First-principles data

diamond cubic Si [Fd-3m], As on Si's site next to a vacancy of Si, charge 0, spin 1/2, about Cs symmetry, nucleus: Si with 4 Si at 2.35 to 2.36 Å, 3.83 Å from the atom with the most spin, mean of 2 alike by PBEsol on HSE06 geometries (remark: the isotropic part lacks core polarization) → ²⁹Si a$_{iso}$ -25.2 MHz, axial component b of the ²⁹Si hyperfine tensor (A∥ = a + 2b) -4.27 MHz